First-principles data

W<sub>3</sub>S<sub>4</sub>Se<sub>2</sub> (Cm, No. 8)
functional: HSE
calculated smallest direct gap: 1.716 eV

Hf<sub>4</sub>ZrSe<sub>10</sub> (C2/m, No. 12), 2D slab, 1 layer thick
functional: r²SCAN
electron affinity: 4.97 eV

TlAlPAs (P3m1), (11-20) surface, 4.1 Å film
functional: GGA-PBEsol
surface energy: 0.44 J/m2

HfZrO4 (Cmmm), neutral O vacancy (next to 1 Hf and 2 Zr), 24-atom cell
functional: GGA-PBE
mean outward shift of the defect site's first shell of neighbours: -0.007 Å
largest shift of a host atom: 0.041 Å

CdZn<sub>4</sub>O<sub>5</sub> (Cm, No. 8)
functional: SevenNet-0 (machine-learned potential)
shear modulus (Hill average): 32.67 GPa
Young's modulus (Hill average): 90.00 GPa

Li2AgP (P63/mmc)
functional: GGA-PBEsol
density of states within about 0.4 eV of the Fermi level: 0.068 states/eV per atom

Fe<sub>2</sub>Co<sub>3</sub>Ga (P4/mmm, No. 123)
functional: GGA-PBE
density of states within about 0.4 eV of the Fermi level: 0.549 states/eV per atom
spin polarisation near the Fermi level: -33.19 %
largest spin moment on one atom: 2.799 μB

ZrSnS<sub>4</sub> (P2/m, No. 10), 2D slab, 2-layer stack
functional: rSCAN
electron affinity: 6.43 eV

wurtzite InSb (P63mc), (10-10) surface, 15.9 Å film
functional: SevenNet-0 (machine-learned potential)
surface energy: 0.29 J/m2

tin nitride (P31c, No. 159), C-for-N substitution (site 2 of 4), 1 in every 16 substituted
functional: BLYP
remark: doubtful
net spin moment of the cell: 0.998 μB
largest spin moment on one atom: 0.382 μB

yttrium scandate (R3c, No. 161)
functional: HSE
calculated band gap: 6.26 eV
lab value: YScO3 (amorphous): band gap 6.0 eV (film)

Al<sub>4</sub>AsP<sub>3</sub> (P-43m, No. 215)
functional: rSCAN
remark: doubtful: it includes the strain energy of another functional's geometry
energy of mixing from AlP and AlAs in the F-43m structure: 5.459 meV/atom

α-TiCl3 (R-3)
functional: optB88-vdW
calculated band gap: 0.00 eV

hexagonal niobium disilicide
functional: GGA-PBEsol
lattice constant a: 4.769 Å
lattice constant c: 6.566 Å
density: 5.743 g/cm³
mean distance to the nearest neighbour: 2.571 Å
shortest distance between two atoms: 2.555 Å
lab value: a = 4.785, c = 6.576 Å (CrSi2 type (C40), X-ray diffraction), density 5.7 g/cm³ (hexagonal, 298 K)

rocksalt titanium nitride (Fm-3m, No. 225), (001)-oriented surface, 10.6 Å thick layer
functional: LDA (VWN)
remark: doubtful: it includes the strain energy of another functional's geometry
surface energy: 1.78 J/m2

HfZr3Se8 (P-3m1), sheet, 3 layers
functional: PBE+D3(BJ)
calculated smallest direct gap: 0.233 eV